Ca<sub>2</sub>P<sub>2</sub>S<sub>6</sub> (P2<sub>1</sub>/c) was studied in r2SCAN+rVV10, where its magnetic moment equals 0.00 μB/atom.
Within VASP (PBEsol with hybrid band edges), Ga-doped (10^18.6 cm⁻³) GeSi with x_Si = 40% and a growth temperature of 900 °C (remark: an upper limit) is found to have a log10 of the compensating charge per cm³ of 12.
Within r2SCAN, of the electrons alone, at long wavelengths, Lu<sub>2</sub>Si<sub>2</sub>O<sub>7</sub> (C2/m) is found to have a refractive index of 1.761 and a birefringence of 0.063. When Lu2Si2O7 (C2/m) is measured, the refractive index is 1.74 (Ce-doped).
A (100)-oriented surface of BaBeS<sub>2</sub> (P2<sub>1</sub>/c) was studied in r2SCAN+rVV10, where its surface energy equals 0.52 J/m2.